Calculated properties

r2SCAN on r2SCAN+rVV10 geometries run on clean monoclinic HfO2(001) slab, Al atom (in C4H10AlO; bonded to O and C, and to 2 O of the surface) of reacted AlMe2(OiPr) (split into C4H10AlO (on Hf and O) and CH3 (on Hf)), at a coverage of 0.95/nm² (remark: the surface is metastable, as it has a lower form; other products may be lower) finished: ground-state Bader charge of Al = 2.41 e, Q_Bader of Al (final state, incl. core-hole charge) = 2.72 e, screening electrons gained by the adsorbate with the core hole (Bader count, which overstates charge transfer) = 0.29